1. Ta9VO25 (#82), interstitial vanadium: r2SCAN with HSE06 band edges (remark: further charges may be stable) trap level Et − Ev (5+/4+) 0.67 eV, trap depth Ec − Et (5+/4+) 3.38 eV, trap level Et − Ev (4+/3+) 1.91 eV, trap depth Ec − Et (4+/3+) 2.14 eV, trap level Et − Ev (3+/2+) 3.37 eV, trap depth Ec − Et (3+/2+) 0.68 eV
2. Zn3BeTe4 (#121), tellurium vacancy defect (Vac_{Te}): HSE06 (remark: further charges may be stable) trap level Et − Ev (2+/0) 0.92 eV, trap depth Ec − Et (2+/0) 1.86 eV, trap level Et − Ev (0/2-) 1.76 eV, trap depth Ec − Et (0/2-) 1.02 eV